Computed values

r²SCAN + harmonic transition-state theory gives interstitial Br diffusion in hexagonal CW (P-6m2, #187) (at rest Br takes a site of C and pushes that atom out, in the fastest direction, within the (001) plane) (remark: not checked against measurements; the small cell strains the interstitial, raising its energy; the small cell strains the saddle, raising its energy; one saddle of the network is mostly a move of host atoms, with an assumed prefactor; a lower path may have been missed; most of the impurity would be trapped at vacancies, so a measured diffusivity would be lower) a log10 of the diffusivity in m²/s (100 °C) of -93.7, a log10 of the diffusivity in m²/s (400 °C) of -55.0, a log10 of the diffusivity in m²/s (800 °C) of -37.1, an activation energy of diffusion (Arrhenius slope at 400 °C) of 6.42 eV and a log10 of the diffusion prefactor D0 in m²/s (400 °C) of -7.0. r²SCAN+rVV10 gives the Pd_6 cluster on a 1T-PtSe2 monolayer (lowest form found, unreacted with the surface) (remark: this method missed its lab check; rests on an intact structure that is metastable against reacting with the surface) a binding energy per atom against isolated adatoms (positive if bound) of 0.40 eV, an energy to detach one atom as an isolated adatom of 0.62 eV, a binding energy per atom against free atoms (positive if bound) of 3.11 eV, an energy to split into adsorbed clusters of 4 and 2 atoms of 0.92 eV and an energy to split into adsorbed clusters of 3 and 3 atoms of 0.90 eV. ωB97X-D3(BJ) predicts that the ligand redistribution SiH2I2(g) + Al(C2H5)3(g) → SiH2ICH2CH3(g) + Al(C2H5)2I(g) has a Si-I distance (reacting bond in the first reactant) of 2.41 Å, a Si-I Mayer bond order (reacting bond in the first reactant) of 1.18, a Hirshfeld charge on the Si in the first reactant of 0.24 e, a Al-C distance (reacting bond in the second reactant) of 1.96 Å, a Al-C Mayer bond order (reacting bond in the second reactant) of 1.03 and a Hirshfeld charge on the Al in the second reactant of 0.57 e. rev-vdW-DF2 gives the band of the Mo-O stretch of O bonded to two Ga and Mo (mixed with the Ga-O stretch of O bonded to two Ga and Mo; skeletal bend at Ga bonded to five O; one mode per cell) at the reacting site after the step MoO2Cl2 → MoO2Cl* + Cl* on Ga2O3(010) (β phase, clean surface) (1.4 nm² cell) (remark: other bonds also changed, which the equation doesn't show; the product may have lower forms) a mean length of the stretching bonds of 1.950 Å. HSE06 ΔSCF on r²SCAN geometries predicts that Si incorporated on the Sb sublattice in cubic GaSb (charge -1, atom: Sb with 4 Ga at 2.65 to 2.69 Å, 4.3 Å from the defect) (remark: such values missed their lab check, which had only other elements; one k-point can split like atoms by about 0.3 eV) has a core-level Sb 3d binding-energy shift (relative to the perfect crystal) of -0.23 eV. DD-RSH-CAM predicts that Ir incorporated on the Cd sublattice in sphalerite-type CdTe has a zero phonon line (hole capture at charge -1) of 1.68 eV, a relaxation energy (hole capture at charge -1) of 0.30 eV, a mean phonon energy (hole capture at charge -1) of 12 meV, a lower bound on the Huang Rhys factor (hole capture at charge -1) of 25.5, a classical barrier to nonradiative capture (hole capture at charge -1) of 1.62 eV and an emission peak if radiative (hole capture at charge -1) of 1.39 eV. ωB97X-D3(BJ) gives WO(NH2)3Cl + NH3 → WO(NH2)4 + HCl (gas-phase protonolysis) a W-N distance (new bond in the first product) of 1.98 Å, a W-N Mayer bond order (new bond in the first product) of 1.19, a Hirshfeld charge on the W in the first product of 0.76 e, a H-Cl distance (new bond in the second product) of 1.28 Å and a H-Cl Mayer bond order (new bond in the second product) of 0.99. rev-vdW-DF2 gives MoBr4 adsorbed on Mo(110) precovered with 7.1 CH3 per nm² (1.12 nm² cell) (remark: this method missed its lab check on clean surfaces) an adsorption energy (negative if bound) of -1.65 eV.